According to TASK on r²SCAN geometries, tantalum-doped Ga2O3 in the α (R-3c) phase (Ta on 6.25% of Ga sites, 2.6×10²¹ Ta atoms per cm³) (neutral dopants in a periodic supercell, undoped r2SCAN lattice parameters, without SOC) (remark: not checked against measurements; dopant states pin the Fermi level, so the carrier count is an estimate) has a mean energy of the minority-spin Ta d level in the conduction band relative to the VBM of 7.85 eV, a bottom of the minority-spin Ta d level in the conduction band above the valence band edge of 7.29 eV, an E_top(Ta d, minority spin, in CB) − E_VBM of 8.51 eV, a degree of filling of the minority-spin tantalum d impurity level lying in the conduction band of 0.0 % and a fraction of the minority-spin Ta d conduction-band state localized on Ta of 54 %.